1. La11Pt4Ga9 [Cmmm, no. 65]: r2SCAN meta-GGA calculated band gap with spin-orbit coupling 0.00 eV
2. CrRu2Ir [P4/mmm, no. 123]: r2SCAN meta-GGA calculated band gap with spin-orbit coupling 0.00 eV
3. Sm5Ir3 [P4/ncc, no. 130]: r2SCAN meta-GGA (remark: 4f levels left out) calculated band gap with spin-orbit coupling 0.00 eV
4. La5Mg8Sn8 [C2/m, no. 12]: r2SCAN meta-GGA calculated band gap with spin-orbit coupling 0.00 eV
5. Sr2Ir4SnGe3 [P-4m2]: r2SCAN meta-GGA calculated band gap with spin-orbit coupling 0.00 eV
6. HfPt6Ga [P4/mmm]: r2SCAN meta-GGA calculated band gap with spin-orbit coupling 0.00 eV
7. NiTeSe3 [C2/m]: HSE06 hybrid DFT calculated band gap with spin-orbit coupling 0.00 eV
8. Sc3HfZr4N8 [R-3m]: r2SCAN meta-GGA calculated band gap with spin-orbit coupling 0.00 eV
9. BaCm(CO3)2F [R-3m, no. 166]: r2SCAN meta-GGA calculated band gap with spin-orbit coupling 3.72 eV
10. La8NiIr3Au4 [R-3m, no. 166]: r2SCAN meta-GGA calculated band gap with spin-orbit coupling 0.00 eV
11. SbSe [Imm2, no. 44]: HSE06 hybrid DFT calculated band gap with spin-orbit coupling 0.05 eV
12. HfPd2Au4 [C2/m, no. 12]: r2SCAN meta-GGA calculated band gap with spin-orbit coupling 0.00 eV
13. Y4SbPS2 [P2/m, no. 10]: r2SCAN meta-GGA calculated band gap with spin-orbit coupling 0.00 eV
14. Mn4AuZnN2 [Amm2]: r2SCAN meta-GGA calculated band gap with spin-orbit coupling 0.00 eV
15. Ba4Bi3MgO12 [Im-3m]: r2SCAN meta-GGA calculated band gap with spin-orbit coupling 0.00 eV
16. LaAuIn [P-62m]: r2SCAN meta-GGA calculated band gap with spin-orbit coupling 0.00 eV
17. La6Sb5Se [C2/m, no. 12]: r2SCAN+rVV10 calculated band gap with spin-orbit coupling 0.00 eV
18. ordered Hf0.5Ti0.5Si [Pmc2_1, no. 26]: HSE06 hybrid DFT calculated band gap with spin-orbit coupling 0.00 eV
19. Ta2Ni2Ru [P4/mbm, no. 127]: r2SCAN meta-GGA calculated band gap with spin-orbit coupling 0.00 eV
20. BaAu4Ge2 [C2/m]: r2SCAN meta-GGA calculated band gap with spin-orbit coupling 0.00 eV
21. Hf6PtIn2 [P-62m]: r2SCAN meta-GGA calculated band gap with spin-orbit coupling 0.00 eV
22. Sc6BiAs2Se3 [C2/m, no. 12]: r2SCAN meta-GGA calculated band gap with spin-orbit coupling 0.00 eV
23. Hf3Cu4Sn4 [I-42m, no. 121]: HSE06 hybrid DFT calculated band gap with spin-orbit coupling 0.00 eV
24. Y4Sn2N [I4/mmm, no. 139]: r2SCAN meta-GGA calculated band gap with spin-orbit coupling 0.00 eV